Calculations on monoclinic CdCa4SrTe6 in C2/m with DFT (r2SCAN) yield a m_h* (harmonic average over directions) of 0.390 m_e.
Calculations on cubic CuLi2P in F-43m with DFT (PBEsol) yield a m_h* (harmonic average over directions) of 0.235 m_e, an isotropic shear modulus μ (Hill approximation) of 54.39 GPa, a modulus of elasticity (Hill average) of 132.6 GPa, a c11 of 116.5 GPa, a c12 of 59.66 GPa and a c44 of 83.87 GPa.
Calculations on orthorhombic ordered Ba0.25Sr0.75S in Cmmm with hybrid DFT (HSE06) yield a m_h* (harmonic average over directions) of 0.545 m_e.
Calculations on Li2HgGeS2Te2 in Fmm2 with hybrid DFT (HSE06) (remark: doubtful) yield a m_h* (harmonic average over directions) of 0.637 m_e.
Calculations on orthorhombic Ga2SeTe2 in Imm2 with HLE17 (remark: doubtful) yield a m_h* (harmonic average over directions) of 1.279 m_e.
With DFT (PBEsol), we obtain for CsLuCdBr6 in P312 (remark: doubtful) a m_h* (harmonic average over directions) of 3.010 m_e.
Calculations on ScNaSSe in R3m with vdW-DF-cx (remark: doubtful) yield a m_h* (harmonic average over directions) of 0.451 m_e.
Calculations on monoclinic ZnAg2SiS2Se2 in C2 with DFT (r2SCAN) yield a m_h* (harmonic average over directions) of 1.028 m_e and an ω_max(Γ) of the simulation cell of 491.7 cm-1.
With TM, we obtain for monoclinic HgNa2GeSSe3 in Cm a m_h* (harmonic average over directions) of 1.032 m_e.
Calculations on monoclinic InTlRbCsTe2 in Pm with hybrid DFT (HSE06) yield a m_h* (harmonic average over directions) of 0.879 m_e and an energy of mixing ΔE_mix (reference states: Cs2TlInTe2 and Rb2TlInTe2, both in space group Pm) of -0.437 meV atom⁻¹.
With mTASK, we obtain for BaAlSnH in P3m1 a m_h* (harmonic average over directions) of 0.191 m_e.
Calculations on tetragonal SnBeLi2Se4 in I-4 with r²SCAN+D3(BJ) yield a m_h* (harmonic average over directions) of 0.538 m_e.
With GAM, we obtain for orthorhombic ScNaH4 in Cmcm (remark: doubtful) a m_h* (harmonic average over directions) of 1.926 m_e.
Calculations on tetragonal Al2CuAgS4 in I-42m with DFT (PBEsol) yield a m_h* (harmonic average over directions) of 0.542 m_e, an isotropic shear modulus μ (Hill approximation) of 26.95 GPa, a modulus of elasticity (Hill average) of 73.17 GPa, a c11 of 109.5 GPa and a c12 of 77.96 GPa.
Calculations on monoclinic ordered Cd0.75Hg0.25F2 in Pm with DFT (r2SCAN) (remark: doubtful) yield a m_h* (harmonic average over directions) of 5.548 m_e.
Calculations on monoclinic PbGe3O8 in P2/m with PBEsol+U yield a m_h* (harmonic average over directions) of 3.298 m_e.